At the DFT-r2SCAN level, BiPd$_4$Mg$_3$ (space group Im$\bar{3}$m, no. 229) shows an average volume per atom of 17.0 A^3/atom. According to DFT-r2SCAN, chalcopyrite AgAlSe2 (space group I-42d) has a mass density of 4.94 g/cm^3, a decomposition energy (negative if stable) of -49 meV atom⁻¹ and an energy of cohesion of 3.62 eV/atom. Experiment gives it a density of 5.07 g/cm³ (chalcopyrite, X-ray). At the DFT-r2SCAN level, ZnTi$_3$N (space group Cmcm, no. 63) shows an electrical resistivity due to phonon scattering at room temperature in the direction of highest conductivity (r²SCAN plus any spin-orbit coupling correction) of 23.83 μΩ-cm. According to HSE06+D3, Sr3Sc2O5I2 (space group I4/mmm) has an average volume per atom of 18.7 A^3/atom. At the DFT-r2SCAN level, ZnCuPr (space group Pnma, no. 62) shows a mass density of 7.38 g/cm^3, a decomposition energy (negative if stable) of 7 meV atom⁻¹ and a density of states at the Fermi level of 0.59 per eV per atom. According to DFT-r2SCAN, Ga$_3$SiCN$_3$ (space group Pm, no. 6) has an E$_f$ of -0.46 eV/atom. At the DFT-r2SCAN level, Sc2Cu5Ga3 (space group R-3m) shows a mass density of 6.95 g/cm^3, a decomposition energy (negative if stable) of 36 meV atom⁻¹, an energy of cohesion of 3.95 eV/atom and a density of states at the Fermi level of 0.44 per eV per atom. According to DFT-HSE06, tetragonal Ti$_4$Bi$_4$SrO$_{15}$ has a net spin moment of 0.00 μ_B/atom. According to an independent-particle absorption spectrum (r2SCAN, shifted to HSE06's gap), Ga$_2$Cd$_3$Ge$_3$O$_{12}$ (space group Ia$\bar{3}$d, no. 230) has a real part of the refractive index at 589 nm (provided the direct gap exceeds the photon energy) of 1.94, a computed energy of the absorption threshold above the fundamental gap of 0.68 eV, a double refraction for 589 nm light of 0.000 and a refractive index at 589 nm of 1.938. In experiments on it, the refractive index is 1.96 (at 589 nm). At the DFT-r2SCAN level, LaAuAl (space group Pnma) shows an average volume per atom of 23.1 A^3/atom. According to r2SCAN+rVV10, Dy5SnSe4 (space group I4/m) has an E$_f$ of -1.85 eV/atom. According to r2SCAN+rVV10, a (001) slab of AgBSe$_2$ (space group Cc, no. 9) has a γ$_{surf}$ of 0.38 J m-2. According to r2SCAN+rVV10, Er$_3$TlTe$_2$ (space group Immm, no. 71) has a mass density of 9.44 g/cm^3, a decomposition energy (negative if stable) of -7 meV atom⁻¹ and a density of states at the Fermi level of 0.22 per eV per atom. At the DFT-r2SCAN level, AlIn$_2$P$_3$ (space group I$\bar{4}$m2, no. 119) shows a mass density of 4.06 g/cm^3, a decomposition energy (negative if stable) of 15 meV atom⁻¹ and an energy of cohesion of 3.58 eV/atom. At the DFT-r2SCAN level, Ir$_3$ScB$_2$ (space group P6/mmm, no. 191) (remark: the magnetic order is undecided) shows a largest atom-resolved magnetic moment of 0.25 μB, a magnetic polarization J of 0.00 T, an absolute DOS spin polarization at E$_F$ of 0.00 % and an energy change from FM to the most stable non-FM ordering of -1 meV per magnetic atom. According to DFT-r2SCAN, IrBa$_6$O$_2$ (space group C2/m, no. 12) has a mass density of 5.21 g/cm^3, a decomposition energy (negative if stable) of 81 meV atom⁻¹, an energy of cohesion of 4.03 eV/atom and a density of states at the Fermi level of 0.57 per eV per atom.